Computed values

| Formula | System | Method | Remark | Undoped-host energy of the Γ–Z conduction valley 0.21 of the way from Γ toward Z, measured from the CBM [eV] | Change upon doping in the energy offset from the CBM of the conduction valley at fractional position 0.21 on the path from Γ to Z [eV] | R-valley energy referenced to the CBM in the undoped host [eV] | Change on doping of the conduction-band valley energy at R relative to EC [eV] |
|---|---|---|---|---|---|---|---|
| InAlP2 (P-4m2) with Te on 3.12% of the P sites (6.8×10²⁰ cm⁻³) | ordered alloy, periodic array of neutral dopants, at the undoped r2SCAN lattice, no spin-orbit coupling | HSE06 on r²SCAN geometries | not checked against measurements | 0.135 | 0.032 | 0.323 | 0.054 |